{"compound": "Ge1 Pd1 Pt1 Si1", "space_group": "No. 26", "system": "superlattice period 1 + 1", "method": "r2SCAN", "mean distance from Pt to its 6 nearest neighbours [Å]": 2.558}
{"compound": "Pd1 Pt1 Te2", "space_group": "No. 11", "method": "PBEsol", "mean distance from Pt to its 6 nearest neighbours [Å]": 2.646}
{"compound": "Ge1 Ni1 Pt1 Ru2 Si3", "space_group": "No. 6", "system": "superlattice period 1 + 1", "method": "PBE", "mean distance from Pt to its 6 nearest neighbours [Å]": 2.515, "mean distance from Ni to its 6 nearest neighbours [Å]": 2.459}